{"compound": "Y4ThN5", "space_group": "I4/m", "method": "r²SCAN", "magnetization M [μ_B/atom]": 0.0}
{"compound": "Sn4P3 (tetratin triphosphide)", "space_group": "R-3m, No. 166", "method": "rev-vdW-DF2", "calculated bandgap energy [eV]": 0.0}
{"compound": "C1 Dy2 O5", "space_group": "Cmcm, No. 63", "method": "r²SCAN", "remark": "4f levels left out", "calculated bandgap energy [eV]": 4.9}
{"compound": "Cu2 Mg1 S2 Se2 Si1", "space_group": "C2, No. 5", "system": "(110) surface plane", "method": "r²SCAN", "E_surf [J/m2]": 0.5}
{"compound": "Cd2FeSbO6", "space_group": "P21/c", "system": "(001) surface", "method": "r²SCAN", "E_surf [J/m2]": 1.2}
{"compound": "BaNb2O6", "space_group": "Pbam", "method": "HSE", "remark": "without LO-TO splitting", "ω_max(Γ) [cm^-1]": 860}
{"compound": "SiS (silicon(II) sulfide)", "space_group": "Cmc2_1, No. 36", "method": "HSE", "calculated bandgap energy [eV]": 0.8}
{"compound": "Mg3Ni2Hg2", "space_group": "Cmmm", "method": "r2SCAN+rVV10", "formation energy [eV atom⁻¹]": -0.1}